compound & space group & theory & magnetization M [Bohr magnetons per atom] \\
\hline
RuNbO4 & Cmmm & PBE+U & 0.01 \\